{"formula": "Y2ScAg (110) surface", "sg": "P4/mmm, No. 123", "case": "7.4 Å thick film", "xc": "HISS", "theoretical band gap [eV]": 0.00}
{"formula": "Te (010) surface", "sg": "P212121, No. 19", "case": "4.2 Å thick film", "xc": "WC", "electron affinity [eV]": 4.38, "measured": "Te (P3121): electron affinity 4.44 eV (298 K)"}
{"formula": "PtS2Cl2", "sg": "C2/m, No. 12", "case": "freestanding sheet, 3-layer stack", "xc": "TASK", "theoretical band gap [eV]": 0.88}
{"formula": "Co2Pt", "sg": "I41/amd", "case": "(001) surface, 16.4 Å film", "xc": "GGA-PBEsol", "work function [eV]": 5.14}